At the MACE-MPA-0 (machine-learned potential) level, intermetallic Ba2Sn (Pnma, No. 62) (under uniaxial strain of +1.5% in the [001] direction) shows an atomic volume of 43.6 Å³ per atom.
According to SevenNet-l3i5 (machine-learned potential), ordered LiNb0.5Ta0.5O3 (R-3, No. 148) (R-3 site ordering, fraction of unlike pairs = 100%) has an atomic volume of 11.7 Å³ per atom.